Calculated properties

orthorhombic In4AlAsSb4 [Imm2]
functional: revPBE0+SOC
calculated widest band gap in the vicinity of the Fermi level: 0.823 eV
calculated energy of the lowest unoccupied state relative to the highest occupied state: 0.823 eV

trigonal MgCd3STe3 [P3m1], selenium substituting for sulfur (Se(S)), 1 in 4
functional: r²SCANh
calculated widest band gap in the vicinity of the Fermi level: 1.803 eV
calculated energy of the lowest unoccupied state relative to the highest occupied state: 1.803 eV

tetragonal InGa2Al2N5 [I4mm]
functional: DFT-HSE06
calculated widest band gap in the vicinity of the Fermi level: 1.548 eV
calculated energy of the lowest unoccupied state relative to the highest occupied state: 1.548 eV

trigonal BaInVF6 [P3m1]
functional: B3LYP
calculated widest band gap in the vicinity of the Fermi level: 3.471 eV
calculated energy of the lowest unoccupied state relative to the highest occupied state: 3.471 eV
largest on-site spin moment: 1.642 μB

monoclinic ScAs3S6 [P2_1/m], phosphorus substituting for arsenic (P(As)) (site 1 of 3), 1 in 12
functional: rVV10
remark: doubtful: the cells may differ in a second way, such as a distortion that only some of them made, so their differences needn't come from the stated change
calculated widest band gap in the vicinity of the Fermi level: 0.622 eV
calculated energy of the lowest unoccupied state relative to the highest occupied state: 0.622 eV

monoclinic HfTi2SiO8 [P2], neutral titanium vacancy (V(Ti)) (site 2 of 2), 24-atom cell
functional: DFT-HSE06
remark: doubtful
calculated widest band gap in the vicinity of the Fermi level: 1.721 eV

Al6N2P3As [Cm], neutral P-on-N antisite (site 2 of 2), 36-atom cell
functional: DFT-r2SCAN
calculated widest band gap in the vicinity of the Fermi level: 1.110 eV
calculated energy of the lowest unoccupied state relative to the highest occupied state: 1.110 eV

tetragonal Cs2MnF2Cl4 [I4/mmm], neutral manganese vacancy (V(Mn)), 36-atom cell
functional: DFT-PBEsol
remark: doubtful: the moment doesn't fit the electron count, so bands are partly filled on this k-mesh
calculated widest band gap in the vicinity of the Fermi level: 1.020 eV
calculated energy of the lowest unoccupied state relative to the highest occupied state: 0.000 eV